crystal & symmetry & system & method & remark & result & experiment \\
\hline
monoclinic MoPAs & Cm, #8 & ε_[100] = +0.8%, uniaxial & DFT-PBEsol & - & density of states within about 0.2 eV of the Fermi level 0.288 states/eV per atom; energy relative to the unstrained cell 1.027 meV/atom; uniaxial stress, positive in tension 2.645 GPa & - \\
cubic CuAl & Pm-3m, #221 & in the CuIn lattice & WC & - & density of states within about 0.2 eV of the Fermi level 0.481 states/eV per atom; mean Fermi velocity 9.602 10⁵ m/s & - \\
Heusler TiRu2Al & Fm-3m & - & DFT-PBE & - & density of states within about 0.2 eV of the Fermi level 0.906 states/eV per atom; mean Fermi velocity 3.296 10⁵ m/s & - \\
rhombohedral HfTaC2 & R-3m, #166 & - & DFT (r2SCAN) & - & density of states within about 0.2 eV of the Fermi level 0.199 states/eV per atom & - \\
tetragonal Be2RuPt & P4/mmm, #123 & +2.4% [100]/[001] shear strain & DFT-PBE & - & density of states within about 0.2 eV of the Fermi level 0.622 states/eV per atom; mean Fermi velocity 4.763 10⁵ m/s; energy relative to the unstrained cell 1.989 meV/atom; shear stress 2.407 GPa & - \\
Ba2NbSnO6 & P4/mmm & -1.5% biaxial strain in the (001) plane & DFT-PBE & doubtful & density of states within about 0.2 eV of the Fermi level 0.174 states/eV per atom; energy relative to the unstrained cell 6.720 meV/atom & - \\
D022 Mn3Ga & I4/mmm, #139 & - & DFT-PBEsol & - & density of states within about 0.2 eV of the Fermi level 0.869 states/eV per atom; mean Fermi velocity 2.789 10⁵ m/s; spin polarisation near the Fermi level -48.98 %; largest spin moment on one atom 2.496 μB & ordered moment 3.29 μB (D0_22, for Mn, 2b site, total magnitude, tilted 21 deg from c-axis, neutron diffraction) \\
beta-TiPt & - & - & r2SCAN+rVV10 & - & density of states within about 0.2 eV of the Fermi level 1.248 states/eV per atom; mean Fermi velocity 4.287 10⁵ m/s & - \\
orthorhombic TaWO4 & Cmmm, #65 & - & AM05 & doubtful & density of states within about 0.2 eV of the Fermi level 0.445 states/eV per atom & - \\
hexagonal Al4AsPS3 & P-6m2, #187 & - & DFT-PBE & - & density of states within about 0.2 eV of the Fermi level 0.163 states/eV per atom & - \\
tetragonal BaPd2Bi2 & P4/mmm, #123 & - & DFT (LDA) & - & density of states within about 0.2 eV of the Fermi level 0.527 states/eV per atom & - \\
MnP-type IrSi & Pnma, #62 & - & DFT-PBEsol & - & density of states within about 0.2 eV of the Fermi level 0.376 states/eV per atom & - \\
trigonal BaSiSb2 & P3m1, #156 & in the EuSiSb2 lattice & DFT-PBEsol & - & density of states within about 0.2 eV of the Fermi level 0.834 states/eV per atom; mean Fermi velocity 3.312 10⁵ m/s & - \\
tetragonal Ta3W3N4 & P4mm, #99 & ε_[110] = -1%, uniaxial & DFT-PBEsol & - & density of states within about 0.2 eV of the Fermi level 0.278 states/eV per atom; energy relative to the unstrained cell 2.524 meV/atom; uniaxial stress, positive in tension -6.993 GPa & - \\
body-centered cubic W & - & - & DFT-PBEsol & - & density of states within about 0.2 eV of the Fermi level 0.453 states/eV per atom; mean Fermi velocity 8.066 10⁵ m/s; shear modulus (Hill average) 157.4 GPa; Young's modulus (Hill average) 406.4 GPa; elastic constant C11 548.1 GPa; elastic constant C12 212.9 GPa & shear modulus 160.6 GPa (293 K), Young's modulus 406 GPa (bcc, 298 K), C11 501 GPa (bcc), C12 205 GPa (cubic, single crystal, 298 K, adiabatic) \\
LiMg2 & P-62m & - & DFT-PBEsol & - & density of states within about 0.2 eV of the Fermi level 0.418 states/eV per atom; energy relative to the P-3m1 structure -12.99 meV/atom & - \\
rhombohedral ReCl6 & R-3, #148 & ε_[0001] = -3%, uniaxial & DFT (LDA) & - & density of states within about 0.2 eV of the Fermi level 0.725 states/eV per atom; largest spin moment on one atom 0.000 μB & - \\
tetragonal LaNbSe4 & P-4m2, #115 & in the YNbSe4 lattice & DFT-PBE & doubtful & density of states within about 0.2 eV of the Fermi level 0.299 states/eV per atom & - \\
hexagonal NiBi & P63/mmc, #194 & in the NiSb lattice & DFT-PBE & - & density of states within about 0.2 eV of the Fermi level 0.559 states/eV per atom; mean Fermi velocity 6.667 10⁵ m/s; largest spin moment on one atom 0.000 μB & - \\
BiSbO4 & P-4m2 & - & DFT-PBE & - & density of states within about 0.2 eV of the Fermi level 0.262 states/eV per atom & - \\
rhombohedral ZrMoN2 & R-3m, #166 & - & DFT-PBE & - & density of states within about 0.2 eV of the Fermi level 0.551 states/eV per atom; mean Fermi velocity 4.672 10⁵ m/s & - \\
cubic K2AgGaH6 & Fm-3m, #225 & at p = 3 GPa & PBE+D3(BJ) & - & density of states within about 0.2 eV of the Fermi level 0.096 states/eV per atom & - \\
rhombohedral MnFeTi2O6 & R3, #146 & - & DFT-PBEsol & not the ground state & density of states within about 0.2 eV of the Fermi level 0.604 states/eV per atom; spin polarisation near the Fermi level -62.52 %; largest spin moment on one atom 4.264 μB & - \\
rhombohedral AuSbSSe & R3m, #160 & - & LDA (VWN) & - & density of states within about 0.2 eV of the Fermi level 0.711 states/eV per atom; mean Fermi velocity 4.142 10⁵ m/s & - \\